crystal & space group & case & method & result \\
\hline
CaYRh$_{2}$In$_{4}$ & No. 38 & - & r2SCAN meta-GGA & average QTAIM charge of Ca 1.36 e; average QTAIM charge of Y 1.67 e; average QTAIM charge of Rh -1.33 e; average QTAIM charge of In -0.09 e \\
CaIrZnGe & No. 160 & - & r2SCAN meta-GGA & electric field gradient V$_{zz}$ at Ca -2.83 ×10²¹ V/m²; calcium electric field gradient (EFG) asymmetry parameter 0.00; absolute value of eQV_zz/h at the calcium nucleus 2.80 MHz; highest Ca NQR frequency 0.599 MHz; electric field gradient V$_{zz}$ at Zn 8.72 ×10²¹ V/m²; zinc electric field gradient (EFG) asymmetry parameter 0.00 \\
Rh2PdGe2 & P4/mbm & - & r2SCAN meta-GGA & calculated band gap E$_{g}$ 0.00 eV \\
C$_{6}$H$_{18}$Cl$_{4}$P$_{2}$W & No. 14 & - & r2SCAN+rVV10 & closest C–H contact distance 1.09 Å; closest C–P contact distance 1.81 Å; closest W–Cl contact distance 2.35 Å \\
SrMgSF$_{2}$ & No. 99 & - & r2SCAN meta-GGA & n-type DOS effective mass 0.44 mₑ; electron effective density of states (Nc) at 300 K 7.4e+18 cm⁻³; gap to the next-higher conduction band 0.45 eV; effective mass of a hole (m*$_{h}$) 1.3 mₑ; effective hole mass for density of states calculations 4.8 mₑ; effective density of states at the valence band edge at 300 K 2.7e+20 cm⁻³ \\
K4PtP2S8 & P-1 & - & r2SCAN+rVV10 & hole effective mass at 6° from the b axis 2.6 mₑ; hole effective mass at 8° from the c axis 4.9 mₑ; effective hole mass along a direction tilted 7° from the normal to the b–c plane 13 mₑ \\
Sc$_{4}$PdIn$_{3}$ & No. 123 & - & r2SCAN meta-GGA & net magnetization 0.00 μB/atom \\
KSmMgCl6 & P-31c & - & r2SCAN+rVV10 & valence-band hole effective mass within the ab plane 16 mₑ; c-axis hole effective mass 3.9 mₑ \\
Sr$_{2}$Cu$_{6}$P$_{5}$ & No. 139 & - & r2SCAN meta-GGA & average QTAIM charge of Sr 1.38 e; average QTAIM charge of Cu 0.24 e; average QTAIM charge of P -0.84 e \\
LaNiAgGa$_{2}$ & No. 129 & - & r2SCAN meta-GGA & real dielectric function ε$_{1}$(633 nm) -8.3; imaginary part of the relative permittivity at 633 nm 15 \\
inverse spinel CuGa$_{2}$O$_{4}$ & No. 91 & - & r2SCAN meta-GGA & V/N 10.2 A^3/atom \\
CsTlPo$_{2}$ & No. 140 & - & r2SCAN+rVV10 & average QTAIM charge of Cs 0.73 e; average QTAIM charge of Tl 0.34 e; average QTAIM charge of Po -0.53 e \\
CaMn(BO$_{3}$)$_{2}$ & No. 148 & - & r2SCAN+U & distance to the convex hull 11 meV/atom; density ρ 3.51 g cm⁻³ \\
Pt$_{6}$ZnIn & No. 123 & - & r2SCAN meta-GGA & nearest-neighbour spacing d(Pt–Pt) 2.74 Å; closest Pt–Zn contact distance 2.74 Å; closest Pt–In contact distance 2.80 Å \\
Sc$_{2}$TaCo$_{3}$ & No. 65 & - & r2SCAN meta-GGA & ΔE$_{f}$ -0.30 eV/atom \\
SrPt$_{3}$Al$_{2}$ & No. 191 & - & r2SCAN meta-GGA & occupation n_5d per Pt atom 9.1; DOS-weighted average of E − E$_{F}$ over occupied Pt 5d states -3.80 eV; occupation n_3p per Al atom 2.3; DOS-weighted average of E − E$_{F}$ over occupied Al 3p states -3.91 eV \\
BaBi$_{5}$ & No. 71 & - & r2SCAN+rVV10 & electric field gradient V$_{zz}$ at Ba -5.97 ×10²¹ V/m²; barium electric field gradient (EFG) asymmetry parameter 0.68; absolute value of eQV_zz/h at the barium nucleus 34.1 MHz; highest Ba NQR frequency 18.3 MHz \\
Na3Sr3TcO8 & R-3m & - & r2SCAN meta-GGA & closest Tc–O contact distance 1.89 Å; closest Sr–O contact distance 2.41 Å; closest Na–O contact distance 2.47 Å \\
CaNi$_{2}$Ga$_{9}$ & No. 191 & - & r2SCAN meta-GGA & modulus of elasticity in shear 20.5 GPa; modulus of elasticity in tension 56.6 GPa; Poisson's ratio ν 0.38; density ρ 6.35 g cm⁻³; bulk modulus (K) 77.5 GPa; elastic anisotropy (universal index) 1.4 \\
LaMnSb$_{2}$ & No. 129 & - & r2SCAN+rVV10 & Drude plasma frequency 3.38 eV; root-mean-square Fermi velocity 8.74 ×10⁵ m/s; electrical resistivity times electron MFP 42.0 ×10⁻¹⁶ Ω m²; minimum plasma energy ħω_p 0.80 eV; ħω_p (max) 4.11 eV; best-axis ρλ 28.8 ×10⁻¹⁶ Ω m² \\
Mg2Ag2Al & C2/c & - & r2SCAN meta-GGA & elastic constant C$_{44}$ 31.4 GPa; elastic constant C$_{55}$ 46.0 GPa; elastic constant C$_{66}$ 39.0 GPa; elastic constant C$_{15}$ -3.4 GPa; elastic constant C$_{25}$ -5.6 GPa; elastic constant C$_{35}$ -11.0 GPa \\
CaMo$_{2}$O$_{2}$(PO$_{4}$)$_{2}$ & No. 15 & - & r2SCAN+U & net magnetization 0.00 μB/atom \\
Mg3IrBi & Pmma & recoil-free γ-ray resonance absorption by iridium-193 & r2SCAN meta-GGA & δ(Ir) relative to metallic Ir 0.36 mm/s \\
KLuBeS$_{3}$ & No. 63 & - & r2SCAN meta-GGA & electric field gradient V$_{zz}$ at K -0.84 ×10²¹ V/m²; potassium electric field gradient (EFG) asymmetry parameter 0.22; absolute value of eQV_zz/h at the potassium nucleus 1.23 MHz; highest K NQR frequency 0.618 MHz; electric field gradient V$_{zz}$ at Lu 11.8 ×10²¹ V/m²; lutetium electric field gradient (EFG) asymmetry parameter 0.09 \\